First-principles data

Within DFT-PBEsol, lead tin telluride (PbSn₄Te₅) in I4/mmm, tetragonal (+2% uniaxial strain along [100]) is found to have an energy relative to the unstrained cell of 2.059 meV/atom and a uniaxial stress, positive in tension of 1.050 GPa. Within DFT-PBEsol, ordered Si₀.₅Ge₀.₅ in Cm, monoclinic (+2.4% biaxial strain in the (001) plane) (remark: doubtful) is found to have an energy relative to the unstrained cell of 12.32 meV/atom.